compound & space group & functional & unit-cell edge length a [angstrom] & lattice parameter b [angstrom] & lattice parameter c [angstrom] & D_calc [g cm⁻³] & average nearest-neighbor distance [angstrom] & shortest interatomic distance d_min [angstrom] \\
\hline
TaPt2Ni & Pmmn & r²SCAN & 4.439 & 5.433 & 4.802 & 18.06 & 2.675 & 2.667 \\